At the DFT (r2SCAN) level, MgHfPd<sub>2</sub>Cd (space group No. 12) shows an atomic volume of 18 Å^3/atom. According to r²SCAN+rVV10, Li<sub>2</sub>Cd<sub>2</sub>PCl<sub>3</sub> (space group No. 115) has an E<sub>f</sub> of -1.3 eV per atom. At the the study of adsorption in HSE06 (starting from r²SCAN's structures) level, the Ba<sub>2</sub>CrS<sub>4</sub>(10-1) surface (space group No. 11) shows an energy of hydrogen adsorption with the Heyd–Scuseria–Ernzerhof (HSE06) functional of 0.10 eV. At the DFT (r2SCAN) level, Sc<sub>7</sub>ZrNiCuGe<sub>6</sub> (space group No. 2) shows an incompressibility of 101 GPa. According to hybrid DFT (HSE06), Rb<sub>2</sub>Zn<sub>2</sub>ThSeS<sub>4</sub> (space group No. 36) has a calculated minimum direct energy gap of 2.68 eV and a calculated E<sub>g</sub> (with SOC) of 2.63 eV. At the DFT (r2SCAN) level, Sm<sub>5</sub>NiBi<sub>2</sub> (space group No. 140) shows an atomic volume of 29 Å^3/atom. At the DFT (r2SCAN) level, BaCu<sub>2</sub>O<sub>2</sub> (space group No. 141) shows a D<sub>calc</sub> of 5.98 g/cm³, an energy relative to competing phases of -4 meV atom⁻¹ and an atomization energy per atom of 4.60 eV per atom. According to DFT (r2SCAN), the Sc<sub>5</sub>Hf<sub>2</sub>B<sub>13</sub>(31-1) surface (space group No. 6) has a γ<sub>surf</sub> of 2.3 J m⁻².